{"compound": "hexagonal Ru(0001) on cubic InP(110), fit 4", "method": "r²SCAN+rVV10", "closest atomic contact across the interface [Å]": 2.24, "dipole-induced potential shift at the interface [eV]": 0.731}
{"compound": "Fm-3m SrTe(100) on Pbam Ca2SnO4(010)", "method": "r²SCAN+rVV10 with HSE06 band edges", "valence band discontinuity ΔEv (positive if higher in SrTe) [eV]": 2.48, "conduction band discontinuity ΔEc (positive if higher in SrTe) [eV]": 0.208}
{"compound": "Mn5Si3 on a Ge(110) substrate", "method": "r²SCAN with HSE06 band edges", "barrier height ΦBn [eV]": 0.478, "barrier height ΦBp [eV]": 0.175}
{"compound": "cubic Nb(110)/orthorhombic Ag2BaSnSe4(010) interface", "method": "r²SCAN+rVV10 with HSE06 band edges", "remark": "this method failed a lab check: a barrier's change between two metals on one substrate", "barrier height ΦBn [eV]": 0.772, "barrier height ΦBp [eV]": 0.100}
{"compound": "rhombohedral Bi(01-12) on monoclinic NiWO4(010)", "method": "r²SCAN+rVV10", "remark": "this method failed a lab check: work of separation", "interface separation energy [J/m^2]": 0.569}
{"compound": "tetragonal AlInAs2(100) [zincblende (110)]/tetragonal Rb2CaH4(001) interface", "method": "r²SCAN+rVV10 with HSE06 band edges", "valence band discontinuity ΔEv (positive if higher in AlInAs2) [eV]": 1.88, "conduction band discontinuity ΔEc (positive if higher in AlInAs2) [eV]": -1.15}
{"compound": "cubic Y2O3(110)/cubic GaSb(110) interface", "method": "r²SCAN+rVV10 with HSE06 band edges", "valence band discontinuity ΔEv (positive if higher in Y2O3) [eV]": -2.73, "conduction band discontinuity ΔEc (positive if higher in Y2O3) [eV]": 2.34}
{"compound": "cubic BaSnO3(100)/cubic CaO(100) interface", "method": "r²SCAN+rVV10 with HSE06 band edges", "valence band discontinuity ΔEv (positive if higher in BaSnO3) [eV]": -0.674, "conduction band discontinuity ΔEc (positive if higher in BaSnO3) [eV]": -3.40}
{"compound": "Pt(001) on SrO-ended SrTiO3(001) (cubic perovskite structure)", "method": "r²SCAN+rVV10 with HSE06 band edges", "barrier height ΦBn [eV]": 1.33}
{"compound": "I41/amd Sn(100) on Pm-3m TbMg(100)", "method": "r²SCAN+rVV10", "interface separation energy [J/m^2]": 2.38, "closest atomic contact across the interface [Å]": 2.96, "contact potential difference Φ(Sn) − Φ(TbMg) [eV]": 1.17}
{"compound": "cubic ScNiSb(110)/cubic GaSb(110) interface", "method": "r²SCAN+rVV10 with HSE06 band edges", "valence band discontinuity ΔEv (positive if higher in ScNiSb) [eV]": 0.361, "conduction band discontinuity ΔEc (positive if higher in ScNiSb) [eV]": 0.107}
{"compound": "hexagonal Hf2S(0001) on tetragonal AgYTe2(001)", "method": "r²SCAN+rVV10", "closest atomic contact across the interface [Å]": 2.85, "dipole-induced potential shift at the interface [eV]": 0.423}